{"compound": "corundum (aluminum oxide)", "system": "Ir dopant on an Al site (Ir_Al), net spin 1 μB at charge -1 and 2 μB at charge -2", "method": "HISS", "remark": "one charge is never the lowest (negative U); the spin is unsure; from an extrapolated curve; such values missed their lab check", "reorganisation energy λ for q = -1, starting at the q = -2 equilibrium geometry [eV]": 1.98, "Huang–Rhys factor S for relaxation in charge state -1 from the geometry of charge state -2": 42}
{"compound": "aqueous-phase oxidation of the Ge-H bond in the Ge(GeH₃)₂F-H cluster model of Ge by the HO₂⁻ anion", "system": "3 further explicit waters, etchant at 1 mol/L, multistep oxidation", "method": "r2SCAN-D4/SMD//B3LYP-D4", "remark": "this method missed its lab check; ωB97M-V's barriers for Ge and SiGe are far above those from measured etch rates", "maximum Gibbs energy rise from the reactants or any minimum to a later transition state at 25 °C [kJ mol⁻¹]": 69.1, "log10 of the pseudo-first-order Eyring rate constant per bond in s⁻¹ at 25 °C and 1 mol/L etchant": 0.7}
{"compound": "SiI₃OC(CH₃)(CHC(CH₃)(O)) adsorbate on the Si-terminated (111) surface of CoSi₂", "method": "RPBE//rev-vdW-DF2", "remark": "the same calculation in rev-vdW-DF2 missed its lab check; a lower, chelated state may have been missed", "adsorption energy ΔE_ads (exothermic negative) [eV]": 0.63, "ΔE_f (references: CH₄(g), H₂O(g), SiH₄(g), HI(g), H₂(g)) [eV]": 5.07}
{"compound": "amorphous oxide with a metal composition of In:Ga:Zn = 2:1:3", "system": "O atom (bonded to 1 In, 1 Ga and 2 Zn; 3.46 Å from the defect) at interstitial H (charge +1; as a hydroxyl; nearest metals Zn at 2.5 Å, Zn at 2.5 Å, In at 2.7 Å, Zn at 2.7 Å and In at 3.0 Å)", "method": "DFT-r2SCAN", "remark": "such values missed their lab check; a learned potential made the glass", "electric quadrupole coupling constant C_Q of the O-17 nucleus [MHz]": -2.65, "η (EFG)": 0.49}
{"compound": "substitutional nitrogen impurity (N_O) in amorphous InGaZnO₄ prepared by melt quenching at 3 K/ps", "system": "at an O site originally bonded to Ga at 1.87 Å, Zn at 2.06 Å, In at 2.12 Å", "method": "DFT-HSE06", "remark": "a learned potential made the glass; not checked against measurements, and a related check on crystals missed; one site in one model", "(+/-) defect level above the top of the valence band [eV]": 1.42}
{"compound": "electron-impact production of O⁺ from gaseous MoO with neutral Mo and 2 free electrons in the final state", "method": "CCSD(T)//ωB97X-D3(BJ)", "remark": "not checked against measurements; some of this molecule's thresholds have a large triples correction", "thermodynamic threshold energy at 0 K [eV]": 18.84}
{"compound": "gaseous Ni(MeCp)(allyl)⁺", "system": "rearranged, cation of: (allyl)(methylcyclopentadienyl)nickel", "method": "ωB97M-V//ωB97X-D3(BJ)", "spin multiplicity of the ground state": 2}
{"compound": "the reaction Rh(CH2CHCH2)2* → Rh(CH2CHCH2)* + CH2CHCH2* on Rh(211)", "method": "optB88-vdW//rev-vdW-DF2", "remark": "this method puts whole depositions too far uphill", "energy change of the surface reaction, each species adsorbed on its own [eV]": -0.57}
{"compound": "metal-insulator-metal structure with W(110) electrodes and an amorphous HfO₂ dielectric", "system": "model's only W atom bonded to ten W and two O in the electrode in a stack", "method": "PBEsol on r2SCAN geometries", "remark": "atoms' shifts narrowly missed their lab check; one small model of the interface; the stack has a lower, rebuilt form", "W 4f XPS chemical shift in the initial-state picture, measured from the mean line position inside the electrode [eV]": 0.50}
{"compound": "a Si dangling bond (backed by three Si) near the interface of Si2N2O on Si(001)", "system": "1.0 Å into the Si from interface 2, total charge 0, reaction: Si-H → bare Si + H on a nearby anion", "method": "RPBE", "remark": "one path at one site in one model; the same calculation in HSE06 missed its lab check", "activation barrier in the forward direction [eV]": 2.47, "E_a,rev [eV]": 1.31, "reaction energy [eV]": 1.16}
{"compound": "Ta(NtBu)(NEt2)3 adsorbed on amorphous HfO2 with 6.7 OH per nm²", "system": "coverage 0.42 per nm², intact", "method": "r2SCAN+rVV10", "remark": "one small patch, and a learned potential made the glass; at best metastable, as a reacted form is lower in r2SCAN+rVV10", "shortest hydrogen bond donated by surface O-H groups, H···N distance [Å]": 1.96, "largest Ta-N bond length change upon adsorption [Å]": 0.053, "largest C-N bond length change upon adsorption [Å]": 0.011}
{"compound": "clean Si(001)-2×1 with rebonded SB steps", "system": "reaction SiH3CH3(g) → SiH2CH3* + H* (dissociative adsorption) at two neighbouring rebonded atoms at a step's foot (bare Si and bare Si), 4.73 nm² cell", "method": "transition-state theory on HSE06-D3(BJ)//r2SCAN+rVV10", "remark": "r2SCAN+rVV10 missed its lab check on barriers; the steps were kept buckled, though a level form with spins is lower in some methods", "common logarithm of the barrier-crossing frequency per free site, in s⁻¹, from the gas at 1 Torr and 600 °C": 4.5, "common logarithm of the barrier-crossing frequency per free site, in s⁻¹, from the gas at 1 Torr and 800 °C": 4.1, "common logarithm of the barrier-crossing frequency per free site, in s⁻¹, from the gas at 1 Torr and 1000 °C": 3.9}
{"compound": "CdAu₃", "space_group": "Pm3̄m", "system": "r2SCAN structure", "method": "PBEsol + Boltzmann transport with a constant relaxation time", "remark": "the same calculation in r2SCAN missed its lab check on Hall coefficients for a constant mean free path", "normal Hall coefficient at 295 K (low field, negative for n-type conduction) [×10⁻¹⁰ m³/C]": -0.349}
{"compound": "hafnium monosilicide (HfSi)", "space_group": "Pnma", "system": "Hf interstitial (Hfᵢ)", "method": "DFT-PBEsol", "remark": "the same calculation in r2SCAN missed its lab check on diffusion in compounds; its lowest form is Hf on Si's site plus Si interstitial; a lower path may exist", "migration barrier along c [eV]": 1.63, "defect formation energy plus migration barrier along the c axis, stoichiometric crystal at 300 °C [eV]": 9.36, "diffusion barrier along [001] with the lowest metastable state along the pathway as the energy zero [eV]": 0.29}
{"compound": "neodymium-doped zinc blende AlN, 8.33 at.% on the cation sublattice", "system": "stress-free, one quasi-random Al44Nd4N48 cell", "method": "DFT (LDA)", "remark": "not checked against measurements", "total energy difference with respect to the wurtzite phase [meV per formula unit]": 47.1}
{"compound": "amorphous oxide with a metal composition of In:Ga:Zn = 2:2:1", "system": "Ga atom (bonded to 4 O; 3.69 Å from the defect) at interstitial H (charge -1; as H on metal; nearest metals Zn at 1.8 Å, In at 1.8 Å, Ga at 2.5 Å, Ga at 3.1 Å and In at 3.2 Å)", "method": "DFT-r2SCAN", "remark": "not checked against measurements; a learned potential made the glass; usually not the lowest form at this charge; without the cell's charged background, about 0.2 eV higher per unit of positive charge; with the core hole its sign may differ", "Ga 1s binding energy shift without final-state effects, relative to the Ga average in the defect-free film [eV]": -0.24, "ΔE_B(Ga 1s, initial state) with respect to the same site in the defect-free cell [eV]": -0.05}
{"compound": "bare W(110)", "system": "tetrakis(dimethylamido)hafnium adsorbed on a full inhibitor layer of methoxytrimethylsilane (bound by SiMe3(OMe) → SiC4H11O* + ½ H2; 2.7 per nm²), less one molecule per cell,, 1.48 nm² cell", "method": "r2SCAN+rVV10", "shortest adsorbate–surface H–W distance (H of the adsorbate, W of the surface) [Å]": 2.50, "vertical distance of the precursor's Hf above the undisturbed layer's highest heavy atom [Å]": 1.2, "net QTAIM (Bader) charge of the adsorbed species [e]": -0.06}
{"compound": "anatase titanium dioxide", "space_group": "I4₁/amd", "system": "missing Ti atom (V_Ti), in its lowest form at each charge", "method": "DFT-HSE06", "remark": "not checked against measurements", "change in defect formation energy at -1.5% volumetric strain under hydrostatic deformation, charge state -4, Fermi level at the VBM [meV]": 70, "change in defect formation energy at -2% biaxial strain in the (001) plane for charge state -4, with the Fermi level at the VBM [meV]": 741, "change in defect formation energy at -1% strain under uniaxial stress along [100] for charge state -4, most favorable orientation, Fermi level at the VBM [meV]": 167}
{"compound": "amorphous Ga2O3", "system": "O atom (bonded to 3 Ga; 3.03 Å from the defect) at interstitial H (charge +1; as a hydroxyl; nearest metals Ga at 2.4 Å, Ga at 2.5 Å, Ga at 2.6 Å, Ga at 2.6 Å and Ga at 2.7 Å)", "method": "DFT-r2SCAN", "remark": "not checked against measurements; a learned potential made the glass; without the cell's charged background, about 0.2 eV higher per unit of positive charge; with the core hole its sign may differ", "O 1s binding energy shift without final-state effects, relative to the O average in the defect-free film [eV]": 0.24, "ΔE_B(O 1s, initial state) with respect to the same site in the defect-free cell [eV]": 0.11}
{"compound": "H in place of O at the 180° domain wall on (010) in polar orthorhombic (Pca21) HfO2", "system": "with the tetragonal pattern reversed and the polar layers in register, which is locally Pbca, charge +1, defect at (0.25, 0.25, 0.25) of the non-polar parent's cell, 4-fold O site, one defect per 53 Å² of wall, wall moving with oxygen crossing the cation plane", "method": "r2SCAN on r2SCAN+rVV10 geometries", "remark": "not checked against measurements", "pristine-wall migration barrier for the same area of wall [eV]": 0.856}
{"compound": "fluorosilicate glass (SiOF) with 7% F (modelled as Si36F8O68)", "system": "one HF molecule, at one cell's bottleneck, in a ring of 7 Si and 7 O atoms, centred 2.06 Å from the nearest atom of the undisturbed glass, closest contact H to O 1.77 Å", "method": "rev-vdW-DF2 on r2SCAN+rVV10 geometries", "remark": "not checked against measurements; the glass is a bond-switching model", "gas permeation barrier, taken as the maximum insertion energy along the easiest path through the glass with respect to the free gas [eV]": 0.04, "migration barrier from the lowest-energy site to the highest saddle point on the most favorable path through the glass [eV]": 0.46}
{"compound": "gaseous Cr(PF3)", "system": "name: (trifluorophosphine)chromium", "method": "ωB97M-V//ωB97X-D3(BJ)", "spin multiplicity of the ground state": 7}
{"compound": "N2 adsorbed on α-cristobalite SiO2(101) with 2.4 OSiMe3 and 2.4 OH per nm²", "system": "coverage 0.61 per nm², intact", "method": "ωB97M-V//r2SCAN+rVV10", "remark": "not checked against measurements; one of several forms of this termination", "adsorbate binding energy E_b (more negative = stronger binding) [eV]": -0.21}
{"compound": "nitrogen-on-oxygen substitutional defect in amorphous indium-gallium-zinc oxide (In:Ga:Zn molar ratio of 4:1:1)", "system": "at an O site originally bonded to In at 2.08 Å, In at 2.12 Å, In at 2.13 Å", "method": "DFT-r2SCAN", "remark": "a learned potential made the glass; not checked against measurements, and a related check on crystals missed; a single hole may be bound too weakly; one site in one model; in a larger cell the conduction band may take its electrons", "(0/-) defect level below the bottom of the conduction band [eV]": -0.60, "(0/-) defect level above the top of the valence band [eV]": 1.65}